Calculated properties

## Bi4O7 [No. 2], biaxially strained by +2% in the (001) plane
r2SCAN results
remark: without LO-TO splitting
ω_max(Γ): 650 1/cm

## In3GaS6 [R3]
MACE-MPA-0 (machine-learned potential) results
remark: without LO-TO splitting
ω_max(Γ): 317 1/cm

## MnFe2Ni [No. 166]
r2SCAN results
remark: without LO-TO splitting
ω_max(Γ): 282 1/cm

## FeAu2Sb [No. 139]
r2SCAN results
remark: not the ground state; without LO-TO splitting
ω_max(Γ): 124 1/cm

## Cs2SiCl6 [No. 225]
PBEsol results
remark: without LO-TO splitting
ω_max(Γ): 411 1/cm

## YTaN2O [No. 26]
PBEsol results
remark: without LO-TO splitting
ω_max(Γ): 917 1/cm

## Ca2MgN2 [No. 12], biaxially strained by -0.5% in the (001) plane
HSE06 results
remark: without LO-TO splitting
ω_max(Γ): 577 1/cm

## GaIn4As3Bi2 [No. 160], with the lattice vectors of GaIn4As3Sb2
PET-MAD-S 1.6 (machine-learned potential) results
remark: without LO-TO splitting
ω_max(Γ): 253 1/cm